At the DFT (r2SCAN) level, Mg₈Pd₂Sn₃ intermetallic in Cmmm shows a color coordinate L* of 86, a CIELAB a* of 0.00, a b* of 2 and a CIELAB chroma C* of 2.

At the DFT (r2SCAN) level, Nb12WO33 in C2 shows a CBM effective mass of 0.97 m₀.